{"formula": "tetragonal Mg2AgAlTe4 (magnesium silver aluminum telluride)", "sg": "I-42m", "xc": "vdW-DF-cx", "calculated smallest direct gap [eV]": 1.867}